Simulation summary

formula  system  theory  remark  initial-state Mg 2p core-level binding-energy shift relative to the perfect crystal, averaged over 3 atoms 1.9 Å from the defect center [eV]  Mg 2p EB(defective) − EB(pristine) in the initial-state picture for an atom 2.7 Å from the defect centre [eV]  initial-state Mg 2p core-level binding-energy shift relative to the perfect crystal, averaged over 3 atoms 2.8 Å from the defect center [eV]
rock salt magnesium oxide  H at an interstitial site, net charge +1 e  r²SCAN  such values missed their lab check, which had only other elements; the frozen core may make Mg's shifts 10 to 20% too large  0.72  0.33  0.61